Computed values

| Compound | Space group | Functional | Remark | net magnetic moment μ [μB per atom] |
|---|---|---|---|---|
| Zr2TiO6 | Pbcn | r2SCAN+rVV10 | - | 0.0 |
| NdCrO4 (neodymium chromate(V)) | #141 | HSE06 | 4f moments left out | 0.0 |
| TlAl15As16S48 | #8 | optB86b-vdW | - | 0.0 |
| γ-trititanium pentoxide | - | r2SCAN+U | the magnetic order is undecided | 0.2 |
| Fe3TiO6 | #1 | r2SCAN+U | the magnetic order is undecided | 0.0 |
| CsCuPdSe5 | #11 | r2SCAN+rVV10 | - | 0.0 |
| W15PtC16 | #42 | r2SCAN | - | 0.0 |
| Sr7CdAl12O24Se2 | R3m | HSE06 | - | 0.0 |
| CdAlAsTe | R3m | r2SCAN+rVV10 | - | 0.0 |
| ZrRh | #63 | r2SCAN | - | 0.0 |
| Cu2MgGeSe4 | #82 | HSE06 | - | 0.0 |
| CsNaSn | #164 | rev-vdW-DF2 | - | 0.0 |
| Zr2PtSi2 | #71 | r2SCAN | - | 0.0 |
| Hf24VGe15 | #44 | PBEsol | - | 0.0 |
| KPt2Se3 | #164 | r2SCAN+rVV10 | - | 0.0 |
| MnV2TeO7 | #2 | r2SCAN | - | 0.6 |
| Sc20O19 | I4/m | r2SCAN | - | 0.0 |
| ErAgTe2 | #113 | HSE06 | 4f moments left out | 0.0 |
| monoclinic Li2ZrO3 | C2/c | PBE0 | - | 0.0 |
| La8Cu7CoO24 | #221 | r2SCAN+U | - | 0.0 |
| CuV5O12 | #5 | r2SCAN+U | - | 0.1 |
| ScZr2Te4 | #12 | r2SCAN+rVV10 | - | 0.0 |
| ferroelectric lead bismuth niobate | - | HSE06 | - | 0.0 |
| ordered HgSe0.75S0.25 | #31 | r2SCAN+rVV10 | - | 0.0 |
| SrCuN | #62 | r2SCAN | - | 0.0 |
| MgMoB4 | P6/mmm | r2SCAN+rVV10 | - | 0.0 |
| Li4Sn3O8 | #166 | r2SCAN | - | 0.0 |
| Ca2Rh12Sb7 | #174 | r2SCAN | - | 0.0 |
| In36OsTe17Se18 | #8 | r2SCAN+rVV10 | - | 0.0 |
| Sc3TeS | #62 | r2SCAN | - | 0.0 |
| Tb3SnTe2 | #15 | r2SCAN+rVV10 | 4f moments left out | 0.0 |
| In2S3 | I41md | r2SCAN+rVV10 | - | 0.0 |